Formula & Space group & System & Functional & Remark & Result \\
\hline
cubic ZrC & Fm$\bar{3}$m & substitutional niobium impurity at the zirconium site (NbZr) & optB86b-vdW on r2SCAN geometries & not checked against measurements & heat of solution of niobium (references: bulk Nb and bulk Zr) 0.47 eV \\
cadmium-doped wurtzite ZnO (8.33% of cation sites) & - & (0001) film, equibiaxial strain +3%, one SQS realization (Zn$_{44}$Cd$_{4}$O$_{48}$), lowest unconstrained path found for polarization switching in 48 f.u. & DFT-LDA & not checked against measurements & switching barrier E$_{b}$ 49.3 meV per formula unit \\